First-principles data

Q: What does PBEsol give for a neutral Cd vacancy (site 1 of 4) in Cd2ZnS2Se in P3m1 (36-atom cell)?
A: The mean outward displacement of first-shell atoms from the defect site is -0.159 Å and the largest displacement of a host atom is 0.192 Å.

Task: estimate the r²SCAN result for a neutral vacancy on the Sb sublattice in SrCuSb in P63/mmc (24-atom host supercell).
Answer: mean outward displacement of first-shell atoms from the defect site 0.060 Å and largest displacement of a host atom 0.060 Å